Simulation summary

HgBeTe2 [I-42d], carriers: holes / PBEsol, with the gap widened to HSE06's / optical dielectric constant ε$_{∞}$ with the gap opened to match HSE06: 9.1 / static permittivity ε$_{s}$ (HSE06-corrected band gap): 13.1
CuAu-ordered Ga2AsP [P-4m2] / DFT (r2SCAN) / shear modulus: 53 GPa / Young's modulus E: 130 GPa
Li$_{2}$Ca(O$_{2}$)$_{2}$ [C2/m, no. 12] / r2SCAN+rVV10 / mean atomic volume: 10.2 A^3/atom
Rb$_{6}$Sn$_{2}$O$_{7}$ [P2$_{1}$, no. 4] / DFT (r2SCAN) / magnetic moment per atom: 0.00 Bohr magnetons per atom
Sr$_{4}$GeSiB$_{4}$O$_{14}$ [P1, no. 1] / hybrid DFT (HSE06) / calculated E$_{g}$: 6.48 eV
HfTi$_{3}$N$_{5}$ [Cmcm, no. 63] / DFT-PBEsol / calculated E$_{g}$: 0.00 eV
Sr$_{3}$Sc$_{2}$Si$_{3}$O$_{12}$ [Ia-3d, no. 230] / r2SCAN0 / ε$_{s}$: 9.6
MgNbO$_{3}$ [R-3, no. 148] / DFT (r2SCAN) / magnetic moment per atom: 0.00 Bohr magnetons per atom
CaGeO3 perovskite [Pnma], (011) surface / DFT (r2SCAN) / surface energy: 1.23 J m-2
Ba3TeO6 [I41/a], temperature: 300 / r2SCAN+rVV10 / phonon thermal conductivity along the c axis at room temperature from r2SCAN Boltzmann transport calculations: 0.82 W m-1 K-1
chalcopyrite zinc silicon diarsenide [I-42d, no. 122], temperature: 300 / DFT (r2SCAN) / phonon thermal conductivity along the c axis at room temperature from r2SCAN Boltzmann transport calculations: 20.97 W m-1 K-1 [expt.: thermal conductivity 0.14 W/(cm K) (300 K)]
SnGeO3 [R-3] / DFT (r2SCAN) / bulk modulus B: 36 GPa
NaDy$_{3}$Mn$_{4}$B$_{16}$ [Pm, no. 6] / DFT (r2SCAN) (remark: 4f moments left out) / largest local moment: 2.03 Bohr magnetons / μ$_{0M}$: 0.00 T / modulus of the electron spin polarization P(E$_{F}$): 3 % / energy gain of the FM state over the most stable alternative spin configuration: -22 meV per magnetic atom
TiMo$_{4}$N$_{3}$ [Cmcm, no. 63] / DFT (r2SCAN) / frequency shift per unit pressure of the highest Gamma-point phonon: 3.58 cm⁻¹ per GPa / Grüneisen constant of the highest-wavenumber vibration at the Brillouin zone centre: 1.68 / dω/dP of the highest Raman-active mode: 3.58 cm⁻¹ per GPa / B (hydrostatic compression): 303 GPa / highest zone-centre vibrational wavenumber excluding the longitudinal-optical (LO) shift: 645 cm^-1
Pd$_{5}$InAs [P4/mmm, no. 123], (101) surface / DFT (r2SCAN) / E$_{vac}$ − E$_{F}$: 4.45 eV
Al$_{2}$CTe [P4$_{1}$2$_{1}$2, no. 92] / DFT (r2SCAN) / crystallographic density D$_{x}$: 4.21 g/cc / E$_{coh}$ per atom: 4.52 eV atom⁻¹
Au$_{3}$SbS$_{3}$ [R3c, no. 161] / hybrid DFT (HSE06) / calculated minimum direct band gap: 2.32 eV
Hf$_{2}$TiNbN$_{4}$ [R-3m, no. 166] / DFT (r2SCAN) / mean atomic volume: 10.9 A^3/atom
MgSi4(CN2)3N4 [P2], (10-1) surface / DFT (r2SCAN) / surface energy: 1.30 J m-2
Na$_{2}$MgH$_{4}$ [I4/mmm, no. 139] / hybrid DFT (HSE06) / mean atomic volume: 12.3 A^3/atom
LiGaCr4O8 [F-43m], (210) surface / r2SCAN+U (remark: may be polar) / surface energy: 1.73 J m-2
AgMg2AlS4 [I-42m] / DFT (r2SCAN) / magnetic moment per atom: 0.00 Bohr magnetons per atom
Zn$_{3}$GaSbTe$_{3}$ [Pmm2, no. 25] / r2SCAN+rVV10 / crystallographic density D$_{x}$: 5.65 g/cc / ΔE vs. competing phases: 32 meV/atom / E$_{coh}$ per atom: 2.72 eV atom⁻¹
MgOs$_{2}$O$_{6}$ [P4$_{2}$/mnm, no. 136], temperature: 300, grain: 50 / DFT (r2SCAN) (remark: without scattering by spins) / lattice thermal conductivity along the most conductive direction at room temperature (BTE, r2SCAN): 24.57 W m-1 K-1 / isotopically pure average lattice thermal conductivity at room temperature (r2SCAN, BTE): 23.96 W m-1 K-1 / lattice thermal conductivity along the a axis at room temperature from the Boltzmann transport equation with r2SCAN: 23.17 W m-1 K-1 / component of the lattice thermal conductivity tensor along b at room temperature (DFT-r2SCAN, BTE): 23.17 W m-1 K-1 / phonon thermal conductivity along the c axis at room temperature from r2SCAN Boltzmann transport calculations: 24.57 W m-1 K-1